Relaxed structures from a DFT study of Mg on Ga's site at the Ga core of the Lomer edge dislocation in GaP (F-43m)

They can include metastable forms and reference structures, such as a clean host or a free molecule. Learned potentials proposed many of the starting structures, and made any amorphous part.

The defect in the dipole's cell (Ga279MgP280, charge -1), relaxed in r2SCAN:
560
Lattice="19.1433 -19.3605 -1.9294 19.1434 19.3605 1.9258 0 0 15.4207" pbc="T T T"
Ga 19.168 -17.301 -0.002
P 17.363 -15.868 -0.002
P 21.181 -15.92 -0.002
Ga 19.652 -11.77 -0.002
Ga 23.485 -11.801 0
Ga 15.905 -11.668 -0.002
Ga 12.144 -11.504 -0.001
P 21.587 -10.385 -0.001
P 25.479 -10.445 0.003
P 10.206 -10.253 -0.001
P 14.075 -10.259 -0.002
P 17.817 -10.336 -0.002
Ga 8.296 -6.41 -0.003
Ga 12.12 -6.407 -0.002
Ga 15.872 -6.306 -0.002
Ga 19.591 -6.219 -0.003
Ga 23.445 -6.205 -0.002
Ga 27.377 -6.129 -0.002
Ga 31.323 -6.131 -0.004
P 10.206 -5.157 -0.004
P 6.465 -5.013 -0.003
P 13.958 -5.021 -0.004
P 17.661 -4.84 -0.003
P 21.468 -4.825 -0.002
P 25.355 -4.771 -0.003
P 33.347 -4.773 -0.003
P 29.351 -4.658 -0.003
Ga 9.031 -1.16 -0.006
Ga 11.463 -1.181 0.023
Ga 5.338 -0.777 0
Ga 15.097 -0.798 0.024
Ga 1.472 -0.711 0
Ga 18.942 -0.708 -0.003
Ga 22.83 -0.669 -0.002
Ga 35.872 -0.67 -0.004
Ga 26.781 -0.576 -0.003
Ga 31.921 -0.577 -0.003
P 18.788 -18.647 1.926
Ga 21.395 -14.553 1.925
Ga 17.582 -14.507 1.925
P 23.403 -13.201 1.925
P 19.541 -13.14 1.925
P 15.835 -12.995 1.926
Ga 10.207 -8.96 1.926
Ga 14.066 -8.964 1.925
Ga 17.822 -8.995 1.926
Ga 21.595 -8.996 1.926
Ga 25.477 -9.019 1.929
P 8.271 -7.703 1.925
P 12.14 -7.702 1.925
P 15.947 -7.625 1.925
P 19.689 -7.59 1.925
P 23.526 -7.608 1.927
P 27.417 -7.565 1.925
Ga 10.199 -3.889 1.931
Ga 6.587 -3.702 1.924
Ga 13.845 -3.72 1.929
Ga 17.472 -3.492 1.932
Ga 21.282 -3.449 1.925
Ga 25.222 -3.372 1.925
Ga 33.48 -3.375 1.924
Ga 29.35 -3.226 1.924
P 11.96 -2.457 1.939
P 8.46 -2.413 1.918
P 4.922 -2.12 1.925
P 15.516 -2.147 1.936
P 19.287 -2.065 1.924
P 23.146 -2.033 1.925
P 35.558 -2.033 1.924
P 27.153 -1.928 1.925
P 31.551 -1.929 1.924
Ga 7.87 1.84 1.921
Ga 12.618 1.773 1.923
Ga 3.886 2.015 1.927
Ga 16.534 2.008 1.918
Ga 20.389 2.058 1.924
Ga 24.174 2.118 1.925
Ga 34.527 2.119 1.924
Ga 27.7 2.574 1.924
Ga 31.001 2.574 1.925
P 10.202 2.977 1.917
P 5.985 3.33 1.926
P 14.44 3.33 1.922
P 18.379 3.44 1.925
P 22.194 3.491 1.925
P 25.758 3.77 1.925
P 32.943 3.771 1.924
P 29.35 4.12 1.924
Ga 8.251 7.429 1.935
Ga 12.143 7.396 1.915
Ga 16.072 7.559 1.928
Ga 19.904 7.59 1.925
Ga 23.649 7.691 1.925
Ga 27.411 7.856 1.925
P 10.205 8.878 1.927
P 14.063 8.897 1.925
P 17.971 8.979 1.929
P 21.74 9.027 1.925
P 25.48 9.1 1.925
Ga 16.111 13.149 1.926
Ga 19.971 13.144 1.925
Ga 23.694 13.061 1.924
P 18.091 14.534 1.926
P 21.905 14.527 1.925
Ga 10.204 4.437 3.843
Ga 14.269 4.705 3.848
Ga 19.17 -17.301 3.853
P 17.365 -15.868 3.853
P 21.183 -15.92 3.853
Ga 19.655 -11.772 3.852
Ga 23.491 -11.805 3.852
Ga 15.907 -11.669 3.853
Ga 12.144 -11.505 3.853
P 25.49 -10.455 3.852
P 21.592 -10.389 3.852
P 10.206 -10.254 3.853
P 14.076 -10.26 3.852
P 17.82 -10.338 3.852
Ga 8.29 -6.417 3.857
Ga 12.117 -6.413 3.854
Ga 15.874 -6.313 3.855
Ga 19.595 -6.225 3.855
Ga 23.445 -6.203 3.852
Ga 27.378 -6.128 3.852
Ga 31.324 -6.131 3.852
P 10.2 -5.168 3.858
P 6.463 -5.015 3.852
P 13.958 -5.032 3.856
P 17.664 -4.849 3.856
P 21.467 -4.825 3.853
P 25.355 -4.77 3.852
P 33.347 -4.772 3.852
P 29.352 -4.658 3.852
Ga 9.006 -1.182 3.851
Ga 11.429 -1.199 3.854
Ga 5.332 -0.784 3.854
Ga 15.099 -0.801 3.856
Ga 1.472 -0.712 3.855
Ga 18.944 -0.715 3.852
Ga 22.828 -0.669 3.853
Ga 35.873 -0.67 3.852
Ga 26.78 -0.576 3.852
Ga 31.921 -0.576 3.852
P 7.429 0.52 3.851
P 13.001 0.503 3.875
P 3.52 0.667 3.855
P 16.898 0.664 3.852
P 20.771 0.712 3.853
P 24.657 0.785 3.853
P 34.045 0.785 3.851
P 28.23 1.293 3.852
P 30.471 1.293 3.852
Ga 6.15 4.714 3.853
Ga 18.162 4.806 3.852
Ga 21.974 4.852 3.853
Ga 25.658 5.093 3.852
Ga 33.041 5.093 3.852
Ga 29.35 5.368 3.852
P 8.244 5.971 3.853
P 12.167 5.96 3.851
P 16.155 6.16 3.854
P 20.016 6.222 3.853
P 23.721 6.365 3.852
P 27.417 6.572 3.852
P 31.283 6.572 3.851
Ga 10.207 10.32 3.854
Ga 14.073 10.327 3.852
Ga 17.966 10.366 3.855
Ga 21.738 10.369 3.852
Ga 25.489 10.395 3.852
P 16.028 11.746 3.854
P 23.614 11.742 3.851
P 12.141 11.794 3.854
P 19.872 11.776 3.854
Ga 18.276 15.909 3.854
Ga 22.1 15.885 3.853
P 20.274 17.298 3.853
P 18.788 -18.647 5.781
Ga 21.395 -14.553 5.78
Ga 17.582 -14.507 5.781
P 23.403 -13.201 5.78
P 19.541 -13.14 5.78
P 15.835 -12.994 5.781
Ga 10.205 -8.963 5.781
Ga 14.066 -8.967 5.781
Ga 17.824 -8.999 5.78
Ga 21.597 -8.999 5.779
Ga 25.478 -9.02 5.776
P 8.267 -7.71 5.782
P 12.139 -7.706 5.781
P 15.948 -7.631 5.781
P 19.692 -7.595 5.78
P 23.527 -7.608 5.778
P 27.418 -7.565 5.779
Ga 10.204 -3.883 5.782
Ga 6.584 -3.708 5.782
Ga 13.842 -3.721 5.781
Ga 17.469 -3.489 5.781
Ga 21.282 -3.451 5.781
Ga 25.221 -3.372 5.78
Ga 33.48 -3.375 5.78
Ga 29.35 -3.226 5.78
P 8.457 -2.42 5.782
P 11.965 -2.44 5.782
P 4.922 -2.122 5.782
P 15.504 -2.138 5.781
P 19.285 -2.065 5.781
P 23.144 -2.033 5.78
P 35.558 -2.033 5.779
P 27.152 -1.928 5.78
P 31.551 -1.929 5.78
Ga 7.864 1.83 5.782
Ga 12.562 1.824 5.782
Ga 3.888 2.014 5.782
Ga 16.53 2.008 5.781
Ga 20.387 2.058 5.781
Ga 24.173 2.118 5.781
Ga 34.528 2.119 5.779
Ga 27.7 2.575 5.78
Ga 31.001 2.575 5.78
P 10.206 2.982 5.782
P 5.99 3.331 5.782
P 14.429 3.329 5.782
P 18.374 3.44 5.781
P 22.192 3.491 5.781
P 25.757 3.771 5.78
P 32.943 3.771 5.779
P 29.35 4.12 5.78
Ga 8.266 7.411 5.782
Ga 12.146 7.401 5.782
Ga 16.068 7.552 5.781
Ga 19.904 7.59 5.781
Ga 23.648 7.691 5.779
Ga 27.411 7.855 5.779
P 10.208 8.877 5.782
P 14.065 8.898 5.782
P 17.967 8.974 5.781
P 21.739 9.028 5.78
P 25.479 9.099 5.779
Ga 16.11 13.149 5.782
Ga 19.971 13.145 5.781
Ga 23.691 13.059 5.779
P 18.09 14.534 5.781
P 21.904 14.527 5.78
Ga 19.168 -17.301 7.708
P 17.363 -15.868 7.708
P 21.181 -15.92 7.708
Ga 19.652 -11.771 7.708
Ga 23.485 -11.802 7.705
Ga 15.905 -11.668 7.709
Ga 12.144 -11.505 7.709
P 21.587 -10.386 7.707
P 25.479 -10.445 7.702
P 10.205 -10.253 7.71
P 14.075 -10.26 7.709
P 17.818 -10.337 7.709
Ga 8.29 -6.418 7.707
Ga 12.118 -6.413 7.708
Ga 15.874 -6.314 7.707
Ga 19.595 -6.226 7.706
Ga 23.447 -6.206 7.707
Ga 27.378 -6.129 7.707
Ga 31.323 -6.132 7.708
P 10.2 -5.168 7.705
P 6.463 -5.016 7.711
P 13.958 -5.032 7.707
P 17.665 -4.85 7.705
P 21.469 -4.826 7.708
P 25.355 -4.771 7.707
P 33.347 -4.773 7.707
P 29.351 -4.658 7.707
Ga 9.006 -1.183 7.712
Ga 11.429 -1.199 7.709
Ga 5.332 -0.784 7.711
Ga 15.099 -0.801 7.706
Ga 1.472 -0.712 7.71
Ga 18.944 -0.716 7.71
Ga 22.828 -0.67 7.708
Ga 35.873 -0.67 7.707
Ga 26.78 -0.576 7.708
Ga 31.921 -0.576 7.707
P 7.429 0.52 7.714
P 13.001 0.503 7.688
P 3.52 0.668 7.71
P 16.899 0.664 7.71
P 20.771 0.712 7.709
P 24.657 0.785 7.708
P 34.046 0.785 7.706
P 28.23 1.293 7.707
P 30.471 1.293 7.707
Ga 10.204 4.437 7.721
Ga 6.15 4.714 7.711
Ga 14.269 4.705 7.715
Ga 18.163 4.806 7.71
Ga 21.974 4.852 7.709
Ga 25.658 5.093 7.708
Ga 33.041 5.094 7.707
Ga 29.35 5.368 7.707
P 8.244 5.971 7.71
P 12.167 5.96 7.713
P 16.155 6.16 7.709
P 20.016 6.222 7.708
P 23.721 6.366 7.708
P 27.417 6.573 7.708
P 31.283 6.573 7.707
Ga 10.208 10.32 7.71
Ga 14.073 10.327 7.711
Ga 17.965 10.366 7.707
Ga 21.737 10.369 7.708
Ga 25.485 10.39 7.708
P 16.027 11.745 7.709
P 23.613 11.742 7.708
P 12.141 11.794 7.709
P 19.871 11.776 7.707
Ga 18.276 15.909 7.709
Ga 22.099 15.884 7.709
P 20.275 17.298 7.708
P 18.785 -18.648 9.635
Ga 21.386 -14.552 9.635
Ga 17.578 -14.507 9.636
P 23.389 -13.194 9.633
P 19.535 -13.138 9.635
P 15.832 -12.994 9.636
Ga 10.206 -8.96 9.637
Ga 14.066 -8.964 9.637
Ga 17.822 -8.995 9.636
Ga 21.594 -8.997 9.635
Ga 25.477 -9.02 9.634
P 8.271 -7.702 9.639
P 12.14 -7.702 9.638
P 15.947 -7.625 9.637
P 19.689 -7.591 9.636
P 23.526 -7.609 9.635
P 27.416 -7.564 9.635
Ga 10.199 -3.889 9.632
Ga 6.587 -3.702 9.639
Ga 13.845 -3.72 9.633
Ga 17.473 -3.493 9.629
Ga 21.283 -3.45 9.636
Ga 25.221 -3.373 9.635
Ga 33.48 -3.375 9.635
Ga 29.35 -3.227 9.635
P 11.96 -2.457 9.625
P 8.46 -2.414 9.645
P 4.921 -2.121 9.639
P 15.516 -2.147 9.625
P 19.287 -2.065 9.637
P 23.146 -2.033 9.635
P 35.558 -2.033 9.634
P 27.152 -1.929 9.635
P 31.55 -1.929 9.635
Ga 7.87 1.84 9.643
Ga 12.618 1.772 9.64
Ga 3.886 2.015 9.638
Ga 16.534 2.008 9.644
Ga 20.389 2.058 9.638
Ga 24.174 2.119 9.636
Ga 34.527 2.119 9.634
Ga 27.7 2.574 9.635
Ga 31.001 2.574 9.635
P 10.202 2.977 9.647
P 5.985 3.33 9.637
P 14.44 3.33 9.641
P 18.379 3.44 9.637
P 22.194 3.492 9.636
P 25.758 3.771 9.635
P 32.943 3.771 9.635
P 29.35 4.12 9.635
Ga 8.251 7.429 9.629
Ga 12.143 7.396 9.648
Ga 16.072 7.559 9.635
Ga 19.904 7.59 9.637
Ga 23.649 7.691 9.636
Ga 27.411 7.856 9.636
P 10.205 8.878 9.637
P 14.063 8.897 9.638
P 17.97 8.979 9.633
P 21.74 9.028 9.636
P 25.479 9.1 9.637
Ga 16.11 13.149 9.637
Ga 19.97 13.143 9.636
Ga 23.691 13.058 9.636
P 18.09 14.534 9.636
P 21.903 14.526 9.636
Ga 11.464 -1.182 11.54
Ga 15.097 -0.799 11.537
P 13.063 0.475 11.53
Ga 19.158 -17.301 11.563
P 17.356 -15.868 11.563
P 21.161 -15.917 11.563
Ga 19.651 -11.771 11.563
Ga 23.484 -11.802 11.563
Ga 15.905 -11.668 11.564
Ga 12.144 -11.504 11.564
P 21.586 -10.386 11.563
P 25.48 -10.447 11.563
P 10.206 -10.253 11.565
P 14.075 -10.259 11.564
P 17.817 -10.336 11.564
Ga 8.296 -6.41 11.566
Ga 12.12 -6.407 11.565
Ga 15.872 -6.306 11.564
Ga 19.59 -6.22 11.564
Ga 23.445 -6.205 11.563
Ga 27.377 -6.128 11.563
Ga 31.323 -6.132 11.562
P 10.206 -5.158 11.567
P 6.465 -5.013 11.567
P 13.958 -5.022 11.567
P 17.661 -4.841 11.565
P 21.468 -4.825 11.564
P 25.354 -4.771 11.563
P 33.347 -4.773 11.562
P 29.351 -4.658 11.562
Ga 9.031 -1.161 11.569
Ga 5.338 -0.778 11.565
Ga 1.472 -0.711 11.565
Ga 18.942 -0.708 11.565
Ga 22.83 -0.669 11.563
Ga 35.872 -0.67 11.562
Ga 26.781 -0.576 11.563
Ga 31.921 -0.577 11.562
P 7.426 0.525 11.572
P 3.517 0.667 11.565
P 16.905 0.663 11.569
P 20.776 0.711 11.564
P 24.659 0.784 11.563
P 34.044 0.785 11.561
P 28.231 1.293 11.562
P 30.471 1.293 11.562
Ga 10.138 4.465 11.566
Ga 6.13 4.72 11.562
Ga 14.288 4.699 11.592
Ga 18.163 4.806 11.568
Ga 21.975 4.852 11.564
Ga 25.659 5.093 11.563
Ga 33.04 5.094 11.562
Ga 29.35 5.368 11.563
P 12.157 5.947 11.571
P 8.211 6 11.551
P 16.16 6.17 11.555
P 20.018 6.222 11.563
P 23.722 6.366 11.563
P 27.417 6.572 11.563
P 31.282 6.573 11.562
Ga 10.205 10.32 11.565
Ga 14.074 10.326 11.566
Ga 17.964 10.363 11.564
Ga 21.738 10.368 11.564
Ga 25.489 10.395 11.564
P 16.028 11.745 11.564
P 23.613 11.742 11.564
P 12.14 11.793 11.564
P 19.871 11.774 11.564
Ga 18.276 15.909 11.564
Ga 22.099 15.884 11.564
P 20.274 17.298 11.563
P 18.785 -18.648 13.491
Ga 21.386 -14.552 13.491
Ga 17.578 -14.507 13.491
P 23.389 -13.194 13.493
P 19.535 -13.138 13.492
P 15.832 -12.994 13.492
Ga 10.207 -8.96 13.492
Ga 14.067 -8.964 13.492
Ga 17.821 -8.994 13.491
Ga 21.594 -8.996 13.491
Ga 25.477 -9.02 13.492
P 8.271 -7.703 13.492
P 12.141 -7.701 13.492
P 15.947 -7.624 13.492
P 19.688 -7.59 13.491
P 23.525 -7.608 13.491
P 27.416 -7.564 13.491
Ga 10.216 -3.869 13.492
Ga 6.594 -3.697 13.492
Ga 13.844 -3.703 13.492
Ga 17.46 -3.476 13.491
Ga 21.281 -3.448 13.491
Ga 25.221 -3.372 13.49
Ga 33.481 -3.375 13.49
Ga 29.35 -3.226 13.49
P 8.468 -2.408 13.492
P 11.969 -2.42 13.492
P 4.925 -2.118 13.493
P 15.507 -2.121 13.491
P 19.286 -2.063 13.491
P 23.145 -2.033 13.491
P 35.558 -2.033 13.489
P 27.152 -1.929 13.49
P 31.551 -1.929 13.49
Ga 7.809 1.883 13.492
Mg 12.382 1.867 13.491
Ga 3.861 2.019 13.493
Ga 16.518 2.033 13.491
Ga 20.394 2.06 13.491
Ga 24.177 2.118 13.491
Ga 34.523 2.118 13.489
Ga 27.701 2.574 13.49
Ga 30.999 2.574 13.49
P 10.003 3.052 13.492
P 5.931 3.344 13.492
P 14.462 3.33 13.492
P 18.389 3.434 13.491
P 22.2 3.491 13.491
P 25.76 3.771 13.49
P 32.941 3.771 13.49
P 29.35 4.121 13.49
Ga 8.253 7.424 13.492
Ga 12.14 7.395 13.492
Ga 16.069 7.55 13.492
Ga 19.904 7.59 13.491
Ga 23.649 7.691 13.491
Ga 27.411 7.856 13.491
P 10.204 8.878 13.492
P 14.063 8.895 13.492
P 17.967 8.975 13.492
P 21.739 9.027 13.491
P 25.479 9.1 13.491
Ga 16.111 13.149 13.492
Ga 19.971 13.144 13.492
Ga 23.693 13.06 13.492
P 18.091 14.534 13.491
P 21.905 14.527 13.492
P 7.426 0.525 15.413
P 3.517 0.667 15.421
P 16.905 0.663 15.413
P 20.776 0.711 15.418
P 24.659 0.784 15.419
P 34.044 0.784 15.417
P 28.231 1.293 15.418
P 30.471 1.293 15.418
Ga 10.138 4.464 15.418
Ga 6.13 4.721 15.423
Ga 14.288 4.699 15.391
Ga 18.163 4.806 15.414
Ga 21.975 4.852 15.418
Ga 25.659 5.093 15.418
Ga 33.04 5.094 15.417
Ga 29.35 5.368 15.418
P 12.157 5.947 15.414
P 8.211 6 15.433
P 16.16 6.17 15.428
P 20.018 6.222 15.419
P 23.722 6.366 15.418
P 27.417 6.572 15.418
P 31.282 6.573 15.418
Ga 10.205 10.32 15.419
Ga 14.074 10.326 15.418
Ga 17.964 10.363 15.419
Ga 21.738 10.368 15.418
Ga 25.489 10.395 15.418
P 16.028 11.745 15.419
P 23.613 11.741 15.418
P 12.14 11.793 15.419
P 19.871 11.774 15.419
Ga 18.277 15.91 15.419
Ga 22.103 15.887 15.419
P 20.276 17.298 15.419
P 13.062 0.476 15.453
